Calculated properties

HSE06-D3//r2SCAN+rVV10 run on adsorbed RuO4 on the Si0.5Ge0.5(100)-2×1 surface with singly Cl-terminated dimers (one Cl per dimer atom), coverage 0.82 per nm², reacted: split into RuO2 (on Ge and Si), O (on Ge and Si) and O (on Si), 2 Ru-O bonds opened (remark: not checked against measurements; one random arrangement of the alloy; other products may be lower) finished: adsorption energy with surface reaction, referenced to the gas-phase molecule (exothermic negative) = -6.90 eV
r2SCAN+rVV10 run on Si2Cl6 adsorbed on bare rutile SnO2(110), coverage 0.78 per nm², reacted: split into SiOCl3 (with O from the surface, unbound), SiCl2 (on O) and Cl (on Sn), 1 Si-Si and 1 Si-Cl bonds opened (remark: not checked against measurements; electrons probably enter the slab's conduction band, so it's sensitive to the cell and method; depends on the slab's thickness; other products may be lower) finished: adsorption energy with surface reaction, referenced to the gas-phase molecule (exothermic negative) = -5.22 eV
r2SCAN+rVV10 run on TiBr4 on Ir(111) bearing a (2×2) quarter layer of O at fcc sites, coverage 0.98 per nm², reacted: split into TiBr3 (on Ir and O) and Br (on Ir), 1 Br-Ti bond opened (remark: not checked against measurements; other products may be lower) finished: adsorption energy with surface reaction, referenced to the gas-phase molecule (exothermic negative) = -3.56 eV
ωB97M-V//r2SCAN+rVV10 run on HCl on OH/H-terminated AlN(10-10), one OH per top Al and one H per top N, coverage 1.08 per nm², reacted: split into Cl (unbound) and H (on O), 1 Cl-H bond opened (remark: not checked against measurements; the surface is metastable, as it has a lower form) finished: adsorption energy with surface reaction, referenced to the gas-phase molecule (exothermic negative) = -0.67 eV
r2SCAN+rVV10 run on InMe3 adsorbed on TiN(111), with a full layer of O in the places of the next N, coverage 1.08 per nm², reacted: split into InC2H6 (on O) and CH3 (on Ti), 1 In-C bond opened (remark: not checked against measurements; an idealized termination; other products may be lower) finished: adsorption energy with surface reaction, referenced to the gas-phase molecule (exothermic negative) = -1.43 eV
rev-vdW-DF2 run on GeBr4 adsorbed on bare Cu(111), coverage 1.14 per nm², reacted: split into GeBr2 (on Cu) and 2 × Br (on Cu), 2 Br-Ge bonds opened (remark: the same calculation in r2SCAN+rVV10 missed its lab check) finished: adsorption energy with surface reaction, referenced to the gas-phase molecule (exothermic negative) = -3.47 eV
RPBE-D3//r2SCAN+rVV10 run on RuO4 adsorbed on Si(100)-(2×1), with one Cl on each dimer atom, coverage 0.85 per nm², reacted: split into Ru (on Si) and 4 × O (on Si), 4 Ru-O bonds opened (remark: not checked against measurements; other products may be lower) finished: adsorption energy with surface reaction, referenced to the gas-phase molecule (exothermic negative) = -4.79 eV
RPBE-D3//r2SCAN+rVV10 run on GaMe3 adsorbed on fluorinated rutile TiO2(110), with 5.2 terminal F and 5.2 bridging F per nm², coverage 0.87 per nm², reacted: split into GaCH3 (on F and O) and C2H6 (unbound), 2 Ga-C bonds opened and 1 C-C bond formed (remark: not checked against measurements; depends on the slab's thickness; the surface is metastable, as it has a lower form; other products may be lower) finished: adsorption energy with surface reaction, referenced to the gas-phase molecule (exothermic negative) = -2.81 eV
ωB97M-V//r2SCAN+rVV10 run on atomic O adsorbed on α-cristobalite SiO2(101) with 4.9 NH2 per nm², coverage 0.61 per nm², reacted: NOH2 (with NH2 from the surface, on Si) (remark: not checked against measurements; the surface is metastable, as it has a lower form; other products may be lower) finished: adsorption energy with surface reaction, referenced to the gas-phase molecule (exothermic negative) = -3.10 eV
ωB97M-V//r2SCAN+rVV10 run on SiMe3Cl adsorbed on bare hexagonal La2O3(0001), coverage 0.83 per nm², reacted: split into SiC3H9 (on O) and Cl (on La), 1 Si-Cl bond opened (remark: not checked against measurements; other products may be lower) finished: adsorption energy with surface reaction, referenced to the gas-phase molecule (exothermic negative) = -2.39 eV
rev-vdW-DF2 run on BuSH adsorbed on bare Mo(110), coverage 0.89 per nm², reacted: split into C4H9S (on Mo) and H (on Mo), 1 S-H bond opened (remark: the same calculation in r2SCAN+rVV10 missed its lab check; other products may be lower) finished: adsorption energy with surface reaction, referenced to the gas-phase molecule (exothermic negative) = -3.46 eV
vdW-DF2 run on COS on Ru(0001) with one hcp-hollow O per four surface Ru atoms in a (2×2) arrangement, coverage 0.99 per nm², reacted: split into CO (on Ru) and S (on Ru), 1 S-C bond opened (remark: not checked against measurements; other products may be lower) finished: adsorption energy with surface reaction, referenced to the gas-phase molecule (exothermic negative) = -2.65 eV
vdW-DF2 run on hexafluorobutadiene adsorbed on bare Ti(0001), coverage 0.84 per nm², reacted: split into 5 × F (on Ti) and C4F (on Ti), 5 C-F bonds opened (remark: the same calculation in r2SCAN+rVV10 missed its lab check; other products may be lower) finished: adsorption energy with surface reaction, referenced to the gas-phase molecule (exothermic negative) = -19.51 eV
ωB97M-V//r2SCAN+rVV10 run on ZnEt2 adsorbed on bare β-Si3N4(0001), coverage 0.67 per nm², reacted: split into ZnC2H5 (on N and Si) and C2H5 (on Si), 1 Zn-C bond opened (remark: not checked against measurements; the surface is metastable, as it has a lower form; other products may be lower) finished: adsorption energy with surface reaction, referenced to the gas-phase molecule (exothermic negative) = -4.51 eV
ωB97M-V//r2SCAN+rVV10 run on SiMe2(NMe2)2 adsorbed on bare α-Al2O3(0001), coverage 0.73 per nm², reacted: split into SiC4H12N (on Al and O) and C2H6N (on Al), 1 Si-N bond opened (remark: not checked against measurements; other products may be lower) finished: adsorption energy with surface reaction, referenced to the gas-phase molecule (exothermic negative) = -2.74 eV
RPBE-D3//r2SCAN+rVV10 run on SiH2I2/a-InGaZnO4 with 6.9 surface OH groups per nm², coverage 0.86 per nm², reacted: split into SiH2 (on O), I (on Zn) and I (on In), 2 I-Si bonds opened (remark: not checked against measurements; one small patch, and a learned potential made the glass; the surface is metastable, as it has a lower form; other products may be lower) finished: adsorption energy with surface reaction, referenced to the gas-phase molecule (exothermic negative) = -3.37 eV
ωB97M-V//r2SCAN+rVV10 run on hexafluorobutadiene adsorbed on bare monoclinic HfO2(-111), coverage 0.76 per nm², reacted: split into C4F5 (on Hf and O) and F (on Hf), 1 C-F bond opened (remark: not checked against measurements; other products may be lower) finished: adsorption energy with surface reaction, referenced to the gas-phase molecule (exothermic negative) = -3.04 eV
rev-vdW-DF2 run on SiHMe3 adsorbed on bare CoSi2(111), ending in a Si-Co-Si trilayer, coverage 0.91 per nm², reacted: split into SiC3H9 (on Co) and H (on Co and Si), 1 Si-H bond opened (remark: not checked against measurements; other products may be lower) finished: adsorption energy with surface reaction, referenced to the gas-phase molecule (exothermic negative) = -1.33 eV
r2SCAN+rVV10 run on SiHMe3 adsorbed on bare W(110), coverage 0.88 per nm², reacted: split into SiC3H9 (on W) and H (on W), 1 Si-H bond opened (remark: this method missed its lab check; other products may be lower) finished: adsorption energy with surface reaction, referenced to the gas-phase molecule (exothermic negative) = -2.35 eV
RPBE-D3//r2SCAN+rVV10 run on HfCl4 adsorbed on bare bixbyite-structured In2O3(111), coverage 0.56 per nm², reacted: split into HfCl3 (on In and O) and Cl (on In), 1 Hf-Cl bond opened (remark: not checked against measurements; other products may be lower) finished: adsorption energy with surface reaction, referenced to the gas-phase molecule (exothermic negative) = -2.61 eV
RPBE-D3//r2SCAN+rVV10 run on SiCl4 on GaN(0001) where each top Ga atom carries either OH (three in four) or H2O (one in four), coverage 0.95 per nm², reacted: split into SiOCl3 (with O from the surface, unbound) and Cl (on Ga), 1 Si-Cl bond opened (remark: not checked against measurements; the slab has an unscreened polarization field; the surface is metastable, as it has a lower form; other products may be lower) finished: adsorption energy with surface reaction, referenced to the gas-phase molecule (exothermic negative) = -1.44 eV
vdW-DF2 run on AlMe3 adsorbed on bare Ta(110), coverage 0.81 per nm², reacted: split into AlC2H5 (on Ta), H (on Ta) and CH3 (on Ta), 1 Al-C and 1 C-H bonds opened (remark: the same calculation in r2SCAN+rVV10 missed its lab check; counts from the monomer, though the vapour can be largely dimers; other products may be lower) finished: adsorption energy with surface reaction, referenced to the gas-phase molecule (exothermic negative) = -1.87 eV
r2SCAN+rVV10 run on SF6 adsorbed on the bare (111) facet of Rh, coverage 1.01 per nm², reacted: split into SF3 (on Rh) and 3 × F (on Rh), 3 S-F bonds opened (remark: this method missed its lab check; other products may be lower) finished: adsorption energy with surface reaction, referenced to the gas-phase molecule (exothermic negative) = -1.88 eV
RPBE-D3//r2SCAN+rVV10 run on atomic O adsorbed on diamond(111), with one H on each top C atom, coverage 1.14 per nm², reacted: OH (with H from the surface, on C) (remark: not checked against measurements; other products may be lower) finished: adsorption energy with surface reaction, referenced to the gas-phase molecule (exothermic negative) = -4.33 eV
r2SCAN+rVV10 in VASP run on F2 adsorbed on bare monoclinic ZrO2(-111), coverage 0.75 per nm², reacted: split into 2 × F (on Zr), 1 F-F bond opened (remark: not checked against measurements) finished: adsorption energy with surface reaction, referenced to the gas-phase molecule (exothermic negative) = -4.48 eV
rev-vdW-DF2 run on BuSH adsorbed on bare NiSi(010), in the setting Pnma, whose b is the shortest axis, coverage 0.89 per nm², reacted: split into C4H9S (on Si) and H (on Si), 1 S-H bond opened (remark: not checked against measurements; the thin slab distorts; the surface is metastable, as it has a lower form; other products may be lower) finished: adsorption energy with surface reaction, referenced to the gas-phase molecule (exothermic negative) = -2.25 eV
ωB97M-V//r2SCAN+rVV10 run on AlMe3 adsorbed on hydroxylated wurtzite ZnO(0001), with 5.6 bridging OH per nm², coverage 0.92 per nm², reacted: split into AlC2H6 (on O) and CH3 (on Zn), 1 Al-C bond opened (remark: not checked against measurements; the slab has an unscreened polarization field; counts from the monomer, though the vapour can be largely dimers; other products may be lower) finished: adsorption energy with surface reaction, referenced to the gas-phase molecule (exothermic negative) = -3.29 eV
RPBE run on H2O2 on clean C54-TiSi2(001), coverage 0.64 per nm², reacted: split into OH (on Ti) and OH (on Si and Ti), 1 O-O bond opened (remark: not checked against measurements; the thin slab distorts; the surface is metastable, as it has a lower form; other products may be lower) finished: adsorption energy with surface reaction, referenced to the gas-phase molecule (exothermic negative) = -5.58 eV